1. 4H-SiC, defect pair of Cl incorporated on the C sublattice and Ti incorporated on the Si sublattice, 4H polytype, charge -1, spin 1, on the quasi-cubic site of C and the quasi-cubic site of Si, about Cs symmetry, nucleus: Cl with 2 Si at 2.22 Å and 1 Ti at 2.37 Å, part of the defect, 2.37 Å from the atom with the most spin: DD-PBE0 on HSE06 geometries (remark: the isotropic part lacks core polarization) isotropic ³⁵Cl hyperfine coupling a -1.50 MHz, axial ³⁵Cl hyperfine coupling b (A∥ = a + 2b) 0.44 MHz